{"compound": "Al on Ga's site with added H near the interface of amorphous Al2O3 on β-Ga2O3(-201)", "system": "2.3 Å into the β-Ga2O3 from interface 1", "method": "r²SCAN", "remark": "one site in one model; shallow levels aren't counted; its depth differs with its charge", "stable charge across the gap of β-Ga2O3 [e]": 1}